Simulation summary

adsorbate-free Mo(110), I atom (bonded to Hf, and to Mo of the surface) of intact adsorbed HfI4, coverage 0.89 per nm²
functional: r2SCAN ΔSCF on r2SCAN+rVV10 geometries
remark: its lab check passed, but had no case like this; partly dissociated, with a bond stretched by over 18%
core-level I 3d5/2 binding energy (from the Fermi level, calibrated to one measured line): 620.00 eV

Ru(0001), with a quarter layer of O in hcp hollows (2×2), I atom (in ISi; bonded to Si) of reacted SiI4 (split into ISi (on O and Ru) and 3 × I (on Ru)), coverage 0.99 per nm²
functional: PBEsol ΔSCF on r2SCAN+rVV10 geometries
remark: its lab check passed, but had no case like this; other products may be lower
core-level I 3d5/2 binding energy (from the Fermi level, calibrated to one measured line): 619.54 eV

adsorbate-free Rh(111), I atom (in ISi; bonded to Si) of reacted SiI4 (split into ISi (on Rh) and 3 × I (on Rh)), coverage 1.01 per nm²
functional: RPBE ΔSCF on r2SCAN+rVV10 geometries
remark: its lab check passed, but had no case like this; other products may be lower; a charge-transfer final state, so the main line may lie higher
core-level I 3d5/2 binding energy (from the Fermi level, calibrated to one measured line): 619.61 eV

adsorbate-free Cu(111), I atom (bonded to 3 Cu of the surface; one of 2 alike) of reacted I2 (split into 2 × I (on Cu)), coverage 1.14 per nm²
functional: r2SCAN ΔSCF on r2SCAN+rVV10 geometries
remark: its lab check passed, but had no case like this; other products may be lower
core-level I 3d5/2 binding energy (from the Fermi level, calibrated to one measured line): 619.39 eV

amorphous SiO2 with 4.1 OH groups/nm², I atom (bonded to Hf; I-Hf 2.82 Å; one of 2 alike) of intact adsorbed HfI4, coverage 0.69 per nm²
functional: r2SCAN ΔSCF on r2SCAN+rVV10 geometries
remark: its lab check passed, but had no case like this; one small patch, and a learned potential made the glass; the surface is metastable, as it has a lower form
core-level I 3d5/2 binding energy (from the vacuum level of the adsorbate-free surface, calibrated to one measured line): 624.20 eV

amorphous HfO2 with 6.7 OH groups/nm², I atom (bonded to Hf; accepting an H bond from O; one of 3 alike) of intact adsorbed HfI4, coverage 0.84 per nm²
functional: HSE06 ΔSCF on r2SCAN+rVV10 geometries
remark: its lab check passed, but had no case like this; one small patch, and a learned potential made the glass
core-level I 3d5/2 binding energy (from the vacuum level of the adsorbate-free surface, calibrated to one measured line): 623.51 eV

gaseous iodine pentafluoride (IF5), I atom (bonded to 5 F), isolated molecule
functional: HSE06 ΔSCF on r2SCAN+rVV10 geometries
core-level I 3d5/2 binding energy (from the vacuum level, calibrated to one measured line): 633.58 eV
core-level I 3d5/2 binding-energy shift (relative to I bonded to H in gaseous HI): 6.02 eV

adsorbate-free Ir(111), I atom (bonded to 3 Ir of the surface; one of 2 alike) of reacted TiI4 (split into I2Ti (on Ir) and 2 × I (on Ir)), coverage 0.98 per nm²
functional: RPBE ΔSCF on r2SCAN+rVV10 geometries
remark: its lab check passed, but had no case like this; other products may be lower
core-level I 3d5/2 binding energy (from the Fermi level, calibrated to one measured line): 619.82 eV

CoSi2(111) (bare, Si-Co-Si termination), I atom (bonded to H, and to Co of the surface) of intact adsorbed HI, coverage 0.91 per nm²
functional: RPBE ΔSCF on r2SCAN+rVV10 geometries
remark: its lab check passed, but had no case like this; at best metastable, as a reacted form is lower
core-level I 3d5/2 binding energy (from the Fermi level, calibrated to one measured line): 620.78 eV

hydroxylated α-Al2O3(0001) slab carrying 15.3 bridging OH groups per square nanometer of surface, I atom (bonded to Zr; accepting 2 H bonds from O; one of 4 alike) of intact adsorbed ZrI4, coverage 0.73 per nm²
functional: r2SCAN ΔSCF on r2SCAN+rVV10 geometries
remark: its lab check passed, but had no case like this
core-level I 3d5/2 binding energy (from the vacuum level of the adsorbate-free surface, calibrated to one measured line): 622.86 eV

H-terminated Si(100)-(2×1) (one H per dimer atom), I atom (in HfI3; bonded to Hf; one of 3 alike) of the adsorbed product of the step Si-H* + HfI4 → Si-HfI3* + HI, coverage 0.85 per nm²
functional: HSE06 ΔSCF on r2SCAN+rVV10 geometries
remark: its lab check passed, but had no case like this; the product may have lower forms
core-level I 3d5/2 binding energy (from the vacuum level of the adsorbate-free surface, calibrated to one measured line): 625.04 eV

clean (110) surface of RuAl, I atom (bonded to 2 Ru of the surface) of reacted HI (split into I (on Ru) and H (on Ru)), coverage 1.00 per nm²
functional: r2SCAN ΔSCF on r2SCAN+rVV10 geometries
remark: its lab check passed, but had no case like this; other products may be lower
core-level I 3d5/2 binding energy (from the Fermi level, calibrated to one measured line): 619.50 eV

distorted cubic TaN(100) without adsorbates, I atom (in H2ISi; bonded to Si, and to Ta of the surface) of reacted SiH2I2 (split into H2ISi (on Ta) and I (on Ta)), coverage 0.65 per nm²
functional: r2SCAN ΔSCF on r2SCAN+rVV10 geometries
remark: its lab check passed, but had no case like this; the thin slab distorts; the surface is metastable, as it has a lower form; the slab is probably too thin, so it may be 0.4 eV off; other products may be lower
core-level I 3d5/2 binding energy (from the Fermi level, calibrated to one measured line): 620.38 eV

adsorbate-free Co(0001), I atom (bonded to 3 Co of the surface) of reacted EtI (split into C2H5 (on Co) and I (on Co)), coverage 1.19 per nm²
functional: PBEsol ΔSCF on r2SCAN+rVV10 geometries
remark: its lab check passed, but had no case like this; other products may be lower
core-level I 3d5/2 binding energy (from the Fermi level, calibrated to one measured line): 619.69 eV

adsorbate-free W(110), I atom (bonded to Hf, and to 3 W of the surface; one of 2 alike) of intact adsorbed HfI4, coverage 0.88 per nm²
functional: PBEsol ΔSCF on r2SCAN+rVV10 geometries
remark: its lab check passed, but had no case like this; partly dissociated, with a bond stretched by over 18%
core-level I 3d5/2 binding energy (from the Fermi level, calibrated to one measured line): 620.49 eV

bare NiSi (010) substrate (Pnma axes, b < a, c), I atom (bonded to Si of the surface) of reacted HI (split into I (on Si) and H (on Si)), coverage 0.89 per nm²
functional: r2SCAN ΔSCF on r2SCAN+rVV10 geometries
remark: its lab check passed, but had no case like this; the thin slab distorts; the surface is metastable, as it has a lower form; other products may be lower
core-level I 3d5/2 binding energy (from the Fermi level, calibrated to one measured line): 619.21 eV